DFT results

Q: What does transition-state theory on PBEsol with r²SCAN+rVV10's prefactor give for an isolated Mg adatom on a 1T-HfS₂ monolayer (remark: the same calculation in r2SCAN+rVV10 missed its lab check on barriers)?
A: The rate per path of hopping in the easiest direction (25 °C) is 5400 s⁻¹, the rate per path of hopping in the easiest direction (100 °C) is 420000 s⁻¹, the rate per path of hopping in the easiest direction (250 °C) is 6.1e+07 s⁻¹ and the rate per path of hopping in the easiest direction (400 °C) is 9.7e+08 s⁻¹.

Q: What does HSE06 on r²SCAN geometries give for an O atom (bonded to 4 Zn; 3.51 Å from the defect) at an O vacancy holding one H (charge -1; as H on metal; the missing O was bonded to 1 In and 2 Zn; nearest metals Zn at 1.6 Å, Zn at 1.8 Å, In at 1.8 Å, In at 2.8 Å and Zn at 2.8 Å) in amorphous In-Ga-Zn oxide (In:Ga:Zn = 1:1:4) (remark: such values missed their lab check; a learned potential made the glass; metals trap two of the electrons, and in HSE06 such forms are almost never as stable as charge +1)?
A: The quadrupole coupling C_Q of ¹⁷O is 0.95 MHz.